Task: estimate the r2SCAN+rVV10 and r2SCAN result for Rb2Se3 (No. 36).
Answer: maximum thickness-shear-mode (TSM) coupling coefficient k² 2.0 %, maximum effective transverse piezoelectric coefficient e31,f 0.22 C m⁻² and maximum energy harvesting figure of merit 0.77 GPa

Q: What does r²SCAN give for Ga2SiS (No. 122)?
A: The maximum thickness-shear-mode (TSM) coupling coefficient k² is 2.7 %, the maximum effective transverse piezoelectric coefficient e31,f is 0.42 C m⁻² and the maximum energy harvesting figure of merit is 1.4 GPa.

Task: estimate the r²SCAN result for half-Heusler TaPtGa.
Answer: maximum thickness-shear-mode (TSM) coupling coefficient k² 0.3 %, maximum effective transverse piezoelectric coefficient e31,f 0.26 C m⁻² and maximum energy harvesting figure of merit 0.33 GPa

Q: What does r2SCAN+rVV10 and r2SCAN give for Ga4Se3S (No. 186)?
A: The maximum thickness-shear-mode (TSM) coupling coefficient k² is 0.0 %, the maximum effective transverse piezoelectric coefficient e31,f is 0.01 C m⁻² and the maximum energy harvesting figure of merit is 0 GPa.

Task: estimate the r²SCAN result for ScGeSbO6 (No. 102).
Answer: maximum thickness-shear-mode (TSM) coupling coefficient k² 0.1 %, maximum effective transverse piezoelectric coefficient e31,f 0.15 C m⁻² and maximum energy harvesting figure of merit 0.18 GPa

Task: estimate the r²SCAN result for MgZnS2 (No. 8).
Answer: maximum thickness-shear-mode (TSM) coupling coefficient k² 2.6 %, maximum effective transverse piezoelectric coefficient e31,f 0.26 C m⁻² and maximum energy harvesting figure of merit 1.0 GPa

Task: estimate the r2SCAN+rVV10 and PBEsol+U result for Zn4MnTe5 (No. 82).
Answer: maximum thickness-shear-mode (TSM) coupling coefficient k² 0.1 %, maximum effective transverse piezoelectric coefficient e31,f 0.04 C m⁻² and maximum energy harvesting figure of merit 0.02 GPa

Task: estimate the r²SCAN result for Na3VO4·3H2O (R3).
Answer: maximum thickness-shear-mode (TSM) coupling coefficient k² 9.7 %, maximum effective transverse piezoelectric coefficient e31,f 0.41 C m⁻² and maximum energy harvesting figure of merit 2.7 GPa

Q: What does r²SCAN give for In7GeIrO8 (No. 216)?
A: The maximum thickness-shear-mode (TSM) coupling coefficient k² is 3.8 %, the maximum effective transverse piezoelectric coefficient e31,f is 0.71 C m⁻² and the maximum energy harvesting figure of merit is 3.4 GPa.

Q: What does r²SCAN give for Cu2MgTiSe4 (No. 121)?
A: The maximum thickness-shear-mode (TSM) coupling coefficient k² is 0.3 %, the maximum effective transverse piezoelectric coefficient e31,f is 0.18 C m⁻² and the maximum energy harvesting figure of merit is 0.26 GPa.

Q: What does r2SCAN+U and HSE06 give for Bi12CoO20 (No. 197)?
A: The maximum thickness-shear-mode (TSM) coupling coefficient k² is 13.7 %, the maximum effective transverse piezoelectric coefficient e31,f is 1.72 C m⁻² and the maximum energy harvesting figure of merit is 6.9 GPa.

Q: What does r²SCAN give for CaSi7N10 (Pc)?
A: The maximum thickness-shear-mode (TSM) coupling coefficient k² is 10.5 %, the maximum effective transverse piezoelectric coefficient e31,f is 2.46 C m⁻² and the maximum energy harvesting figure of merit is 32.2 GPa.

Q: What does PBEsol+U give for SnV3O8 (No. 1)?
A: The maximum thickness-shear-mode (TSM) coupling coefficient k² is 3.1 %, the maximum effective transverse piezoelectric coefficient e31,f is 1.18 C m⁻² and the maximum energy harvesting figure of merit is 6.0 GPa.

Task: estimate the r2SCAN+rVV10 and r2SCAN result for ZnInAlTe4 (No. 82).
Answer: maximum thickness-shear-mode (TSM) coupling coefficient k² 0.8 %, maximum effective transverse piezoelectric coefficient e31,f 0.17 C m⁻² and maximum energy harvesting figure of merit 0.29 GPa

Q: What does r2SCAN+rVV10 and r2SCAN give for NH4In(C2O4)2·2H2O (No. 180)?
A: The maximum thickness-shear-mode (TSM) coupling coefficient k² is 0.1 %, the maximum effective transverse piezoelectric coefficient e31,f is 0.04 C m⁻² and the maximum energy harvesting figure of merit is 0.04 GPa.

Task: estimate the r2SCAN and HSE06 result for Cu2Sc2O5 (No. 33).
Answer: maximum thickness-shear-mode (TSM) coupling coefficient k² 0.0 %, maximum effective transverse piezoelectric coefficient e31,f 0.11 C m⁻² and maximum energy harvesting figure of merit 0.1 GPa